Computed values

PBEsol run on Ga4AlInN4SbP (space group Cm) (remark: doubtful: the cell and its end members may not have kept one structure) finished: formation energy referenced to the Cm phases of Ga4Al2N4SbP and Ga4In2N4SbP = 39.90 meV per atom